Calculated properties

C6Nb5Ta (space group P-6, No. 174)
functional: MACE-MPA-0 (machine-learned potential)
E_form: -0.09 eV per atom

Ni2PdSi4Ti (space group Pm, No. 6), -1% equibiaxial strain in (001)
functional: PET-OMat-S (machine-learned potential)
E(ε) − E(0): 1.546 meV atom⁻¹
direction-averaged in-plane stress σ_ip (positive for tension): -1.690 GPa